Task: estimate the GGA-PBEsol result for a neutral Cl-site vacancy (V_{Cl}) in Cl2CuO2Sr2 [I4/mmm] (35-atom cell).
Answer: density of states N(E) averaged over approximately E_F ± 0.4 eV 0.096 states/eV per atom

Q: What does r2SCAN+rVV10 give for Ti2WCu [P4/mmm]?
A: The density of states N(E) averaged over approximately E_F ± 0.4 eV is 0.942 states/eV per atom.

Task: estimate the HSE06 result for Sn substituting for Fe (next to 8 Fe) in Fe11Si5 [Pm-3m] (9.09% Sn).
Answer: density of states N(E) averaged over approximately E_F ± 0.4 eV 0.353 states/eV per atom, electron spin polarization in an energy window around E_F -39.58 %, net spin magnetic moment per cell 25.22 Bohr magnetons and largest on-site spin moment 3.155 Bohr magnetons

Q: What does r²SCAN give for a neutral Fe antisite on the Pd site (Fe_{Pd}) (site 2 of 4) in Fe2NbPd9 [P4/mmm] (48-atom cell) (remark: not the ground state)?
A: The density of states N(E) averaged over approximately E_F ± 0.4 eV is 0.603 states/eV per atom, the electron spin polarization in an energy window around E_F is -42.24 %, the net spin magnetic moment per cell is 38.92 Bohr magnetons and the largest on-site spin moment is 3.550 Bohr magnetons.

Task: estimate the OFR2 result for a Br substitutional on Se (Br_{Se}) in Nb5Se4 [I4/m] (1 in 12).
Answer: density of states N(E) averaged over approximately E_F ± 0.4 eV 0.575 states/eV per atom

Task: estimate the PBEsol+SOC result for Pu4As3P [Pm-3m].
Answer: density of states N(E) averaged over approximately E_F ± 0.4 eV 2.522 states/eV per atom, largest on-site spin moment 4.466 Bohr magnetons, maximum absolute local orbital moment 2.929 Bohr magnetons and excess enthalpy over a mechanical mixture of Fm-3m PuAs and Fm-3m PuP 13.12 meV/atom

Task: estimate the GGA-PBEsol result for Fe substituting for Al in NiAs-type AlAs [P63/mmc] (1 in 18).
Answer: density of states N(E) averaged over approximately E_F ± 0.4 eV 0.303 states/eV per atom, electron spin polarization in an energy window around E_F -14.25 %, net spin magnetic moment per cell 0.895 Bohr magnetons and largest on-site spin moment 0.902 Bohr magnetons

Q: What does HSE06 give for In6AlP3As4 [Cm]?
A: The density of states N(E) averaged over approximately E_F ± 0.4 eV is 0.354 states/eV per atom.

Q: What does GGA-PBEsol give for an Ag substitutional on Zn (Ag_{Zn}) (site 2 of 3) in Ca2PdPt3Zn4 [C222] (1 in 12) (remark: doubtful: it relaxed to a cell whose proportions differ from the given one's by over 8%)?
A: The density of states N(E) averaged over approximately E_F ± 0.4 eV is 0.290 states/eV per atom.

Q: What does GGA-PBEsol give for a neutral Nb-on-V antisite in NbVP [P31m] (27-atom cell)?
A: The density of states N(E) averaged over approximately E_F ± 0.4 eV is 0.595 states/eV per atom.

Task: estimate the GGA-PBEsol result for Au substituting for Cu in CuO [P42/mmc] (1 in 16).
Answer: density of states N(E) averaged over approximately E_F ± 0.4 eV 0.557 states/eV per atom

Q: What does HSE06 give for Ti2TaPt3 [Imma]?
A: The density of states N(E) averaged over approximately E_F ± 0.4 eV is 0.602 states/eV per atom.

Task: estimate the HSE06 result for a neutral Pt interstitial in Sc2Pt4ZnSi3 [P-4m2] (30-atom cell).
Answer: density of states N(E) averaged over approximately E_F ± 0.4 eV 0.434 states/eV per atom

Q: What does HSE06 give for B3Ir2 [P63/mmc]?
A: The density of states N(E) averaged over approximately E_F ± 0.4 eV is 0.191 states/eV per atom.

Task: estimate the GGA-PBEsol result for Sb substituting for Ti in TiCr2 [Fd-3m] (1 in 8).
Answer: density of states N(E) averaged over approximately E_F ± 0.4 eV 0.680 states/eV per atom

Task: estimate the SCAN result for a neutral Ge antisite on the Si site (Ge_{Si}) in Ge7Si2Sn3 [C2] (36-atom cell).
Answer: density of states N(E) averaged over approximately E_F ± 0.4 eV 0.062 states/eV per atom

Task: estimate the r2SCAN+D4 result for a neutral Bi antisite on the Sr site (Bi_{Sr}) (site 3 of 3) in Bi3O2Sr7 [I4/mmm] (24-atom cell).
Answer: density of states N(E) averaged over approximately E_F ± 0.4 eV 0.173 states/eV per atom

Task: estimate the MS0 result for Co2Si4Zr3 [C2/m].
Answer: density of states N(E) averaged over approximately E_F ± 0.4 eV 0.558 states/eV per atom

Task: estimate the rev-vdW-DF2 result for Pd2Ge [P31m].
Answer: density of states N(E) averaged over approximately E_F ± 0.4 eV 0.238 states/eV per atom

Q: What does r²SCAN give for a neutral Sb-site vacancy (V_{Sb}) (next to 4 La and 2 Y) in La3Sb4Y [Cmmm] (32-atom cell)?
A: The density of states N(E) averaged over approximately E_F ± 0.4 eV is 0.278 states/eV per atom.

Q: What does rMS-RPBEl give for Mn substituting for Cr in Ta2CrB2 [P4/mbm] (1 in 6)?
A: The density of states N(E) averaged over approximately E_F ± 0.4 eV is 0.275 states/eV per atom.

Task: estimate the v2-sregTM result for a neutral Nb antisite on the Fe site (Nb_{Fe}) in FeNb4P [P4/mcc] (24-atom cell).
Answer: density of states N(E) averaged over approximately E_F ± 0.4 eV 0.997 states/eV per atom

Q: What does r²SCAN give for Al3Ru8Ti5 [P2/m]?
A: The density of states N(E) averaged over approximately E_F ± 0.4 eV is 0.413 states/eV per atom.

Q: What does r2SCAN+SOC give for a Bi substitutional on Ti (Bi_{Ti}) in 211 MAX phase AlCTi2 (1 in 16)?
A: The density of states N(E) averaged over approximately E_F ± 0.4 eV is 0.390 states/eV per atom.

Q: What does MVS give for As2C2HfTa3 [P3m1]?
A: The density of states N(E) averaged over approximately E_F ± 0.4 eV is 0.250 states/eV per atom.

Task: estimate the GGA-PBEsol result for Ni substituting for Si in A15 Mo3Si [Pm-3n] (1 in 8).
Answer: density of states N(E) averaged over approximately E_F ± 0.4 eV 0.490 states/eV per atom

Task: estimate the MS0 result for Al substituting for Si (next to 6 Si) in GeSi7 [R-3m] (1 in 28).
Answer: density of states N(E) averaged over approximately E_F ± 0.4 eV 0.466 states/eV per atom

Task: estimate the r²SCAN result for a neutral Pt-site vacancy (V_{Pt}) in PdPtTi [Pnma] (24-atom cell).
Answer: density of states N(E) averaged over approximately E_F ± 0.4 eV 0.656 states/eV per atom

Q: What does LDA give for IrMo4RuTa2 [Pmmm]?
A: The density of states N(E) averaged over approximately E_F ± 0.4 eV is 0.989 states/eV per atom.

Q: What does r²SCAN give for a neutral N interstitial defect (N_{i}) in Ag3In [C2/m] (32-atom cell)?
A: The density of states N(E) averaged over approximately E_F ± 0.4 eV is 0.271 states/eV per atom.

Q: What does GGA-PBEsol give for a Pb substitutional on Si (Pb_{Si}) in Hf2Si [I4/mcm] (1 in 8)?
A: The density of states N(E) averaged over approximately E_F ± 0.4 eV is 0.473 states/eV per atom.

Task: estimate the HSE12 result for Hf2Se6Ta [R-3].
Answer: density of states N(E) averaged over approximately E_F ± 0.4 eV 0.294 states/eV per atom